Calculated properties

zinc- and silicon-codoped wurtzite GaN, with 4.17% and 4.17% of cation sites occupied, respectively, fully relaxed, single Ga$_{44}$Zn$_{2}$Si$_{2}$N$_{48}$ SQS | DFT (PBEsol) (remark: the same calculation in r2SCAN+rVV10 missed its lab check) | high-frequency dielectric constant perpendicular to the c axis: 5.82 | out-of-plane optical dielectric constant (parallel to c): 6.01
Ca-doped wurtzite ZnO with Ca on 25% of cation sites, (0001) film, -1% biaxial strain, one Zn$_{36}$Ca$_{12}$O$_{48}$ SQS | DFT (PBEsol) (remark: the same calculation in r2SCAN+rVV10 missed its lab check) | high-frequency dielectric constant perpendicular to the c axis: 4.37 | out-of-plane optical dielectric constant (parallel to c): 4.44
calcium- and silicon-codoped wurtzite Al$_{0.75}$Sc$_{0.25}$N, with 4.17% and 4.17% of cation sites occupied, respectively, fully relaxed, single Al$_{32}$Sc$_{12}$Si$_{2}$Ca$_{2}$N$_{48}$ SQS | DFT (r2SCAN) (remark: the same calculation in r2SCAN+rVV10 missed its lab check) | high-frequency dielectric constant perpendicular to the c axis: 4.84 | out-of-plane optical dielectric constant (parallel to c): 5.03
AlN (wurtzite), La content 8.33% of all cation sites, adjacent basal planes filled in turn by La, variable-cell relaxation to zero stress, Al$_{44}$La$_{4}$N$_{48}$ supercell | DFT (LDA) (remark: the same calculation in r2SCAN+rVV10 missed its lab check) | high-frequency dielectric constant perpendicular to the c axis: 5.17 | out-of-plane optical dielectric constant (parallel to c): 5.14
w-GaN with Zn at 12.5% of the metal sites and charge-balancing vacancies at 4.17% of the N sites, fully relaxed, single Ga$_{42}$Zn$_{6}$N$_{46}$ SQS | hybrid DFT (HSE06) (remark: the same calculation in r2SCAN+rVV10 missed its lab check) | high-frequency dielectric constant perpendicular to the c axis: 5.19 | out-of-plane optical dielectric constant (parallel to c): 5.32
calcium- and tin-codoped wurtzite AlN, with 4.17% and 4.17% of cation sites occupied, respectively, fully relaxed, single Al$_{44}$Ca$_{2}$Sn$_{2}$N$_{48}$ SQS | hybrid DFT (HSE06) (remark: the same calculation in r2SCAN+rVV10 missed its lab check) | high-frequency dielectric constant perpendicular to the c axis: 4.27 | out-of-plane optical dielectric constant (parallel to c): 4.44
calcium- and tin-codoped wurtzite AlN, with 8.33% and 8.33% of cation sites occupied, respectively, fully relaxed, single Al$_{40}$Ca$_{4}$Sn$_{4}$N$_{48}$ SQS | hybrid DFT (HSE06) (remark: the same calculation in r2SCAN+rVV10 missed its lab check) | high-frequency dielectric constant perpendicular to the c axis: 4.42 | out-of-plane optical dielectric constant (parallel to c): 4.60
wurtzite GaN with Sc on 25% of the cation sites, (0001) film at -3% biaxial strain, one quasi-random Ga36Sc12N48 cell | DFT (LDA) (remark: the same calculation in r2SCAN+rVV10 missed its lab check) | high-frequency dielectric constant perpendicular to the c axis: 5.95 | out-of-plane optical dielectric constant (parallel to c): 6.23
wurtzite-type AlN containing O at 12.5% of anion sites and charge-balancing cation vacancies at 4.17% of cation sites, variable-cell relaxation to zero stress, Al$_{46}$N$_{42}$O$_{6}$ supercell | r²SCAN+rVV10 (remark: this method missed its lab check) | high-frequency dielectric constant perpendicular to the c axis: 3.97 | out-of-plane optical dielectric constant (parallel to c): 4.15
wurtzite Zn0.67Mg0.33O with Y on 4.17% of the cation sites and compensating vacancies on 2.08% of the cation sites, stress-free, one quasi-random Zn29Mg16Y2O48 cell | hybrid DFT (HSE06) (remark: the same calculation in r2SCAN+rVV10 missed its lab check) | high-frequency dielectric constant perpendicular to the c axis: 3.31 | out-of-plane optical dielectric constant (parallel to c): 3.37
wurtzite AlN with As on 8.33% of the anion sites, stress-free, Al48N44As4 cell | DFT (PBEsol) (remark: the same calculation in r2SCAN+rVV10 missed its lab check) | high-frequency dielectric constant perpendicular to the c axis: 5.14 | out-of-plane optical dielectric constant (parallel to c): 5.54
Lu-doped wurtzite GaN with Lu on 8.33% of cation sites, fully relaxed, single Ga$_{44}$Lu$_{4}$N$_{48}$ SQS | hybrid DFT (HSE06) (remark: the same calculation in r2SCAN+rVV10 missed its lab check) | high-frequency dielectric constant perpendicular to the c axis: 5.20 | out-of-plane optical dielectric constant (parallel to c): 5.34
La-doped wurtzite Ga$_{0.75}$Sc$_{0.25}$N with La on 4.17% of cation sites, fully relaxed, single Ga$_{34}$Sc$_{12}$La$_{2}$N$_{48}$ SQS | r²SCAN+rVV10 (remark: this method missed its lab check) | high-frequency dielectric constant perpendicular to the c axis: 5.89 | out-of-plane optical dielectric constant (parallel to c): 5.98
B-doped wurtzite Al$_{0.67}$Sc$_{0.33}$N with B on 8.33% of cation sites, (0001) film, -3% biaxial strain, one Al$_{28}$Sc$_{16}$B$_{4}$N$_{48}$ SQS | DFT (PBEsol) (remark: the same calculation in r2SCAN+rVV10 missed its lab check) | high-frequency dielectric constant perpendicular to the c axis: 5.58 | out-of-plane optical dielectric constant (parallel to c): 5.81
B4-type AlN with 25% of its cation sites occupied by Sc, columnar dopant ordering along the c axis, variable-cell relaxation to zero stress, Al$_{36}$Sc$_{12}$N$_{48}$ supercell | hybrid DFT (HSE06) (remark: the same calculation in r2SCAN+rVV10 missed its lab check) | high-frequency dielectric constant perpendicular to the c axis: 4.61 | out-of-plane optical dielectric constant (parallel to c): 4.77
zinc- and titanium-codoped wurtzite AlN, with 16.7% and 16.7% of cation sites occupied, respectively, (0001) film, -3% biaxial strain, one Al$_{32}$Zn$_{8}$Ti$_{8}$N$_{48}$ SQS | DFT (LDA) (remark: the same calculation in r2SCAN+rVV10 missed its lab check) | high-frequency dielectric constant perpendicular to the c axis: 5.77 | out-of-plane optical dielectric constant (parallel to c): 6.12
Lu-doped wurtzite AlN with Lu on 33.3% of cation sites, (0001) film, -3% biaxial strain, one Al$_{32}$Lu$_{16}$N$_{48}$ SQS | DFT (LDA) (remark: the same calculation in r2SCAN+rVV10 missed its lab check) | high-frequency dielectric constant perpendicular to the c axis: 5.49 | out-of-plane optical dielectric constant (parallel to c): 5.61
Y-doped wurtzite GaN with Y on 33.3% of cation sites, (0001) film, +2% biaxial strain, one Ga$_{32}$Y$_{16}$N$_{48}$ SQS | DFT (PBEsol) (remark: the same calculation in r2SCAN+rVV10 missed its lab check) | high-frequency dielectric constant perpendicular to the c axis: 6.69 | out-of-plane optical dielectric constant (parallel to c): 6.73
Nd-doped wurtzite GaN with Nd on 25% of cation sites, fully relaxed, single Ga$_{36}$Nd$_{12}$N$_{48}$ SQS | DFT (LDA) (remark: the same calculation in r2SCAN+rVV10 missed its lab check) | high-frequency dielectric constant perpendicular to the c axis: 6.86 | out-of-plane optical dielectric constant (parallel to c): 6.87
calcium- and titanium-codoped wurtzite AlN, with 16.7% and 16.7% of cation sites occupied, respectively, (0001) film, +2% biaxial strain, one Al$_{32}$Ca$_{8}$Ti$_{8}$N$_{48}$ SQS | DFT (PBEsol) (remark: the same calculation in r2SCAN+rVV10 missed its lab check) | high-frequency dielectric constant perpendicular to the c axis: 5.71 | out-of-plane optical dielectric constant (parallel to c): 5.98
w-ZnO with Li at 8.33% of the metal sites and charge-balancing vacancies at 4.17% of the O sites, fully relaxed, single Zn$_{44}$Li$_{4}$O$_{46}$ SQS | hybrid DFT (HSE06) (remark: the same calculation in r2SCAN+rVV10 missed its lab check) | high-frequency dielectric constant perpendicular to the c axis: 3.56 | out-of-plane optical dielectric constant (parallel to c): 3.67
beryllium- and zirconium-codoped wurtzite AlN, with 16.7% and 16.7% of cation sites occupied, respectively, fully relaxed, single Al$_{32}$Be$_{8}$Zr$_{8}$N$_{48}$ SQS | hybrid DFT (HSE06) (remark: the same calculation in r2SCAN+rVV10 missed its lab check) | high-frequency dielectric constant perpendicular to the c axis: 4.86 | out-of-plane optical dielectric constant (parallel to c): 5.03
wurtzite Al0.83Sc0.17N with In on 4.17% of the cation sites, stress-free, one quasi-random Al38Sc8In2N48 cell | hybrid DFT (HSE06) (remark: the same calculation in r2SCAN+rVV10 missed its lab check) | high-frequency dielectric constant perpendicular to the c axis: 4.53 | out-of-plane optical dielectric constant (parallel to c): 4.72
w-Al$_{0.67}$Sc$_{0.33}$N with Zn at 6.25% of the metal sites and charge-balancing vacancies at 2.08% of the N sites, fully relaxed, single Al$_{29}$Sc$_{16}$Zn$_{3}$N$_{47}$ SQS | r²SCAN+rVV10 (remark: this method missed its lab check) | high-frequency dielectric constant perpendicular to the c axis: 5.14 | out-of-plane optical dielectric constant (parallel to c): 5.42